{"compound": "RbBaSnNbO6", "space_group": "P63mc", "method": "DD-r²SCANH with spin-orbit coupling", "theoretical band gap E_g [eV]": 5.39}
{"compound": "AlGa₂LiTe₃", "space_group": "P2/c, No. 13", "method": "HSE06", "theoretical band gap E_g [eV]": 0.73}